RPBE//rev-vdW-DF2 predicts that the surface reaction SiCl2F2* → SiClF2* + Cl* on the Si-terminated MnP-type RhSi(011) surface (axes b < a < c) has a transition-state energy referenced to the vapor-phase reactant of 1.25 eV.
TASK on r²SCAN+rVV10 geometries gives an MFM capacitor at V = 0 (film: Pca21 Hf0.5Zr0.5O2 (001), both electrodes: W (110)) (8 cation planes thick, ordered alloy, bcc W strained to fit the film, abrupt single-domain model, polarization counted from cubic fluorite, with Ti in place of all the outermost cations at its top interface, at the top electrode) (remark: the same calculation in r2SCAN+rVV10 missed its lab check; includes any change in the interface's bonding) a change in electron barrier height on polarisation reversal (pointing away from the electrode minus towards it) of -0.23 eV.
GGA-PBEsol predicts that Cu self-diffusion along the Σ3 (112)[1-10] symmetric tilt grain boundary in fcc Cu (remark: the same calculation in r2SCAN missed its lab check) has a VFE of Cu of 0.86 eV and a formation energy E_f of the Cu self-interstitial defect of 1.35 eV.
ωB97X-D3(BJ) predicts that gaseous RuO3F⁻ (triplet, anion of: fluorotrioxoruthenium) has a net Hirshfeld charge on the Ru atom of 0.74 e, a Hirshfeld charge on each O atom of -0.46 e, a net Hirshfeld charge on the F atom of -0.35 e, a net Hirshfeld spin population at the Ru site of 0.98, an unpaired spin population on each oxygen from Hirshfeld analysis of 0.33 and a net Hirshfeld spin population at the F site of 0.03.
r²SCAN gives an O atom (bonded to 3 In and 1 Zn; 1.57 Å from the defect) at interstitial H (charge +1; as a hydroxyl; nearest metals Zn at 2.4 Å, Zn at 2.6 Å, In at 2.6 Å, In at 2.8 Å and In at 3.0 Å) in amorphous indium-zinc oxide (1:1 In:Zn) (remark: not checked against measurements; a learned potential made the glass; without the cell's charged background, about 0.2 eV higher per unit of positive charge; with the core hole its sign may differ) an initial-state chemical shift of the O 1s binding energy from its mean in the defect-free film of -0.04 eV and an O 1s binding energy shift in the initial-state approximation, relative to the same atom without the defect of 0.47 eV.
HSE06-D3(BJ)//r²SCAN+rVV10 gives the reaction C5H13O2Si* + H* → C3H8 + C2H6O2Si* at a full inhibitor layer of trimethoxy(propyl)silane (bound by Si(nPr)(OMe)3 + H* → SiC5H13O2* + CH4O; 1.6 per nm²) on amorphous Ta2O5 surface bearing 4.7 OH groups per nm² (1.27 nm² cell) (remark: r2SCAN+rVV10 missed its lab check on layers' densities and losses; one patch of a glass that a learned potential made; the gaseous product is hardly bound there; the slab has a lower form) a reaction energy with products adsorbed of 1.36 eV.
harmonic transition-state theory on rev-vdW-DF2 gives the surface reaction SiHI(a) → SiI(a) + H(a) on the Si termination of hexagonal MoSi2(10-11) (remark: this method missed its lab check on barriers; the surface itself rearranges; no saddle was found on the path) a log10(k_1/s⁻¹), forward step, T = 200 °C of 12.2, a log10(k_1/s⁻¹), forward step, T = 300 °C of 12.5 and a log10(k_1/s⁻¹), forward step, T = 400 °C of 12.6.
RPBE + Boltzmann transport with electron-phonon scattering predicts that orthorhombic LaNiC2 in Amm2, No. 38 (axes a < b < c) (remark: the same calculation in r2SCAN missed its lab check on Hall coefficients for a constant mean free path; so anisotropic that a polycrystal's value can lie far from the mean) has an ordinary low-field Hall coefficient R_H for B ∥ a at 295 K (negative for electrons) of 11.5 ×10⁻¹⁰ m³/C, a normal Hall coefficient at 295 K (low field along b, negative for n-type conduction) of -0.522 ×10⁻¹⁰ m³/C, an ordinary Hall coefficient R_0 in the low-field limit (T = 295 K, H ∥ c, negative for electrons) of -0.063 ×10⁻¹⁰ m³/C, an ordinary R_H at 295 K (low-field limit, directional average, negative if electron-like) of 3.63 ×10⁻¹⁰ m³/C and a phonon-limited Hall mobility at 295 K from direction-averaged transport coefficients of 3.8 cm²/(V s).
HSE06 on r²SCAN geometries gives a Zn atom (bonded to 4 O; 2.96 Å from the defect) at an O vacancy holding one H (charge +1; as H on metal; the missing O was bonded to 3 Ga; nearest metals Ga at 1.6 Å, Ga at 2.1 Å, Ga at 2.7 Å, Ga at 2.8 Å and In at 3.3 Å) in amorphous InGaZnO4 (cooled at 3 K/ps) (remark: such values missed their lab check; a learned potential made the glass; includes a lasting rearrangement of the glass) a ⁶⁷Zn quadrupolar coupling constant C_Q of 13.9 MHz.
r²SCAN ΔSCF predicts that an In atom (with a share of the trapped electrons; neighbours O at 2.10, 2.10 and 2.13 Å; nearest metal In at 2.86 Å; 1.85 Å from the defect) at an O vacancy (charge 0; the missing O was bonded to 2 In and 2 Zn; nearest metals Zn at 1.7 Å, In at 1.8 Å, In at 2.0 Å, Zn at 2.4 Å and Zn at 3.1 Å) in amorphous In-Ga-Zn oxide (In:Ga:Zn = 5:1:6) (remark: not checked against measurements; a learned potential made the glass) has an In 3d core-level binding energy shift relative to the In average in the defect-free film of -0.03 eV.
harmonic transition-state theory on RPBE//rev-vdW-DF2 gives the reaction Ni(EtCp)* → Ni(cyclo[C(CHCH3)CHCHCHCH])* + H* on Al/Ni-terminated NiAl(110) a log10(k_1/s⁻¹), forward step, T = 200 °C of 2.0, a log10(k_1/s⁻¹), forward step, T = 300 °C of 3.9, a log10(k_1/s⁻¹), forward step, T = 400 °C of 5.3 and a log10 k_b (s⁻¹ per site, unit coverages) at 300 °C of 11.0.
GGA-PBEsol predicts that boron interstitial migration in alpha-Ti (path: the lowest for long-range travel within one plane) (remark: this method missed its lab check) has a diffusion barrier at -1.5% volume change under isotropic (hydrostatic) strain of 0.997 eV, a diffusion barrier at +1.5% volume change under isotropic (hydrostatic) strain of 1.040 eV, a migration energy at -2% biaxial strain in the (001) plane of 0.978 eV, a migration energy at +2% biaxial strain in the (001) plane of 0.944 eV, a minimum hopping barrier among orientations at ε = -1% under uniaxial stress σ ∥ [100] of 0.979 eV and a minimum hopping barrier among orientations at ε = +1% under uniaxial stress σ ∥ [100] of 0.946 eV.